spinel magnesium gallate in Fd-3m, neutral Ga antisite on the Mg site, pure-element reservoirs, 28-atom supercell by DFT (LDA) -> formation energy 3.74 eV